DFT results

With GGA-PBEsol, we obtain for KCoMnAs2 (I-4m2) (remark: without LO-TO splitting) a top zone-centre optical mode of 311 cm-1.
Calculations on ZrSnSe4 (P2/m) with optB88-vdW (remark: without LO-TO splitting) yield a top zone-centre optical mode of 232 cm-1.
Calculations on ordered In0.8Ga0.2Sb (R3m) with GGA-PBEsol (remark: without LO-TO splitting) yield a top zone-centre optical mode of 203 cm-1.
Calculations on PbSiGe2 (R3m) with MACE-MPA-0 (machine-learned potential) (remark: without LO-TO splitting) yield a top zone-centre optical mode of 306 cm-1.